| Formula | Space group | Case | Method | Result |
|---|---|---|---|---|
| Sc3PS2 (105) surface | Immm, no. 71 | - | r²SCAN | vacuum work function 2.89 eV |
| BaW3O10 | P21/c, no. 14 | - | r²SCANh, of the electrons alone, at long wavelengths | optical anisotropy Δn 0.164; refr. index 1.967 |
| LuN | Fm-3m | - | r²SCAN | shear modulus 155 GPa; Young's modulus 364 GPa |
| Li2MgH4 | Cmmm, no. 65 | - | r²SCAN+rVV10 | bulk elastic modulus 30 GPa |
| Y2SiTe (10-17) surface | R-3m, no. 166 | - | r²SCAN+rVV10 | E_surf 0.99 J/m^2 |
| Na5AuAs2 | P63/mmc | - | HSE06 | computed band gap 0.83 eV |
| niobium phosphide | I41md, no. 109 | - | r²SCAN | cell volume per atom 16.0 A^3/atom |
| Sr4Cu2O7 | Cmmm, no. 65 | - | r²SCAN | ion-clamped dielectric constant (r²SCAN) 3.97 |
| LuCo3Be2 | P6/mmm | (10-11) surface | r²SCAN | E_surf 2.39 J/m^2 |
| CuBeGaSe3 | Cm | - | r²SCAN's bands fitted to HSE06's (with spin-orbit coupling) | band gap used in the calculation (HSE06 with spin-orbit coupling) 1.78 eV |
| rubidium perrhenate (001) surface | I41/a, no. 88 | - | r²SCAN | E_surf 0.18 J/m^2 |
| Zr3CBi | Cmcm, no. 63 | - | r²SCAN | bulk elastic modulus 125 GPa |